Formula & Space group & Method & Energy of formation [eV/atom] & experiment \\
\hline
ScPtAs & F-43m, cubic & DFT-r2SCAN & -1.26 & - \\
HfBeAs$_2$ & P3m1, trigonal & r2SCAN+rVV10 & -0.63 & - \\
Zn$_8$(NH$_2$)$_8$ClF$_7$ & P1, triclinic & DFT-r2SCAN & -1.01 & - \\
SrSnV$_2$MoO$_{11}$ & Cc, monoclinic & DFT-r2SCAN & -2.44 & - \\
Cr$_3$N$_2$ & I4/mmm, tetragonal & DFT-r2SCAN & -0.61 & - \\
AlSi$_4$C$_4$N & Cmc2$_1$, orthorhombic & DFT-r2SCAN & -0.55 & - \\
LiAl(CN2)2 & I-42d & B3LYP & -0.63 & - \\
WBO$_4$ & I4$_1$/a, tetragonal & r2SCAN+U & -2.13 & - \\
AgZn3 & Pnma & DFT-r2SCAN & -0.01 & AgZn3 (P63/mmc): formation enthalpy -21.8 kJ/mol (298 K) \\
Be3SeS2 & Cc & DFT-HSE06 & -1.10 & - \\
Rb$_3$Cd$_7$TlIn$_3$Sb$_{13}$ & Cm, monoclinic & r2SCAN+rVV10 & -0.25 & - \\
ZnAl$_2$GeSb$_4$ & I-42m, tetragonal & HSE06+D3 & -0.08 & - \\